{"compound": "tetragonal BaCa₄Mg", "space_group": "P4/mmm", "method": "WC", "density of states within about 0.2 eV of the Fermi energy [states/eV per atom]": 1.321}
{"compound": "trigonal In₄NPAs₂", "space_group": "P3m1", "method": "r²SCAN", "density of states within about 0.2 eV of the Fermi energy [states/eV per atom]": 0.080}
{"compound": "tetragonal HfCuNi", "space_group": "I4mm", "system": "cell parameters taken from HfPdNi", "method": "r2SCAN+rVV10", "density of states within about 0.2 eV of the Fermi energy [states/eV per atom]": 0.379, "mean Fermi speed [10⁵ m/s]": 4.985, "directionally averaged bare plasma frequency [eV]": 4.294, "Drude ħω_p (ab-plane component) [eV]": 4.559, "ω_p ∥ c [eV]": 3.708, "direction-averaged resistivity scaling figure of merit (ρ_0λ) [10⁻¹⁶ Ω m²]": 14.56}
{"compound": "rhombohedral KCO₃", "space_group": "R3̄c", "method": "MS2", "density of states within about 0.2 eV of the Fermi energy [states/eV per atom]": 1.086}
{"compound": "tetragonal CuO", "space_group": "P4₂/mmc", "method": "OFR2", "density of states within about 0.2 eV of the Fermi energy [states/eV per atom]": 0.538, "mean Fermi speed [10⁵ m/s]": 3.081}
{"compound": "tetragonal HfAu₂Ga", "space_group": "P4/mmm", "method": "AM05", "density of states within about 0.2 eV of the Fermi energy [states/eV per atom]": 0.653, "mean Fermi speed [10⁵ m/s]": 5.296}
{"compound": "orthorhombic Ta₂AlCo₅", "space_group": "C222", "system": "uniaxially strained by +1.2% along [100]", "method": "r²SCAN", "density of states within about 0.2 eV of the Fermi energy [states/eV per atom]": 0.546, "spin polarization P close to the Fermi level [%]": -38.61, "largest local magnetic moment (spin contribution) [Bohr magnetons]": 1.580, "strain-induced change in total energy [meV atom⁻¹]": 1.203, "uniaxial stress (tension positive) [GPa]": 2.830}
{"compound": "Ag2Zn3", "space_group": "R-3m", "method": "vdW-DF-C09", "density of states within about 0.2 eV of the Fermi energy [states/eV per atom]": 0.219}
{"compound": "cubic TaCu₃", "space_group": "Pm3̄m", "system": "cell parameters taken from TaCo₃", "method": "r²SCAN", "density of states within about 0.2 eV of the Fermi energy [states/eV per atom]": 1.272, "mean Fermi speed [10⁵ m/s]": 2.631}
{"compound": "trigonal GaAl₃As₂Bi₂", "space_group": "P3m1", "method": "MS-B86bl", "density of states within about 0.2 eV of the Fermi energy [states/eV per atom]": 0.047}
{"compound": "SrCaPt3Zn", "space_group": "R3m", "system": "at 5 GPa", "method": "r²SCAN", "density of states within about 0.2 eV of the Fermi energy [states/eV per atom]": 0.262}
{"compound": "Mo2RhCo", "space_group": "Pmmm", "system": "+3.6% uniaxial strain along [001], other dimensions held", "method": "r²SCAN", "density of states within about 0.2 eV of the Fermi energy [states/eV per atom]": 0.610, "mean Fermi speed [10⁵ m/s]": 4.712, "strain-induced change in total energy [meV atom⁻¹]": 26.82, "uniaxial stress (tension positive) [GPa]": 16.46}